{"formula": "Cu1 Ga1 Y2", "sg": "Fm-3m", "case": "(110) surface plane, 4.9 Å film", "xc": "GGA-PBEsol", "density of states within about 0.2 eV of the Fermi energy [states/eV per atom]": 0.921}